Calculated properties

Formula & Space group & System & Functional & Remark & Result \\
\hline
Au$_3$Rb$_2$Fr & P4/mmm & neutral vacant Au site (Va$_{\mathrm{Au}}$) (next to 6 Au and 8 Rb), calculated in a cell of 24 atoms & HSE06 & - & calculated maximum bandgap in the neighbourhood of the Fermi energy 0.976 eV; calculated energy gap between occupied and unoccupied states 0.000 eV \\
Al2PAs & R3m & neutral Al-on-P antisite (site 2 of 4), 48-atom cell & PBE0 & doubtful: the moment doesn't fit the electron count, so bands are partly filled on this k-mesh & calculated maximum bandgap in the neighbourhood of the Fermi energy 0.590 eV; calculated energy gap between occupied and unoccupied states 0.000 eV; net magnetic moment of the simulation cell (spin only) 1 μ_B; maximum local spin moment 0.107 μ_B \\